Computed values

formula  system  theory  remark  result
Cl on O's site in amorphous InGaZnO4 of low density (5.24 g/cm³)  Fermi level at the conduction band minimum, against ½Cl2 and ½O2  r2SCAN meta-GGA  a learned potential made the glass; not checked against measurements  std. dev. of formation energy over sites, q = +1 0.36 eV
O vacancy occupied by two H in amorphous In-Ga-Zn oxide with In:Ga:Zn = 5:1:6  EF at the conduction band edge, referenced to half the total energies of O2 and H2  DD-PBE0  a learned potential made the glass; not checked against measurements  std. dev. of formation energy over sites, q = +2 0.54 eV
F on O's site in amorphous In-Ga-Zn oxide (In:Ga:Zn = 5:1:3)  Fermi level at the conduction band minimum, against ½F2 and ½O2  DD-PBE0  a learned potential made the glass; not checked against measurements; some sites trap no further electrons  std. dev. of formation energy over sites, q = +1 0.45 eV
Cl_O in amorphous In-Ga-Zn-O (In:Ga:Zn = 1:3:2)  EF at the conduction band edge, referenced to half the total energies of Cl2 and O2  DD-PBE0  a learned potential made the glass; not checked against measurements; some of its traps are shallow in r2SCAN, and may ionise in a larger cell  std. dev. of formation energy over sites, q = -1 0.55 eV
N_O in amorphous In-Ga-Zn-O (In:Ga:Zn = 3:1:1)  EF at the conduction band edge, referenced to half the total energies of N2 and O2  DD-PBE0  a learned potential made the glass; not checked against measurements, and a related check on crystals missed; a single hole may be bound too weakly  std. dev. of formation energy over sites, q = 0 0.29 eV
N on O's site in amorphous In-Ga oxide (In:Ga = 1:1)  Fermi level at the conduction band minimum, against ½N2 and ½O2  r2SCAN meta-GGA  a learned potential made the glass; not checked against measurements, and a related check on crystals missed  std. dev. of formation energy over sites, q = +1 0.55 eV; std. dev. of formation energy over sites, q = -1 0.33 eV
substitutional chlorine impurity (Cl_O) in an amorphous oxide of Ga and Zn in the atomic ratio 1:5  EF at the conduction band edge, referenced to half the total energies of Cl2 and O2  HSE06 (relaxed in HSE06)  a learned potential made the glass; not checked against measurements  std. dev. of formation energy over sites, q = +1 0.62 eV
hydrogen interstitial (H_i) in a-In-Ga-Zn-O with In:Ga:Zn = 4:2:3  electron chemical potential at the CBM, ½H2 as the reservoir  HISS  a learned potential made the glass; not checked against measurements; some of its traps are shallow in r2SCAN, and may ionise in a larger cell  std. dev. of formation energy over sites, q = -1 0.50 eV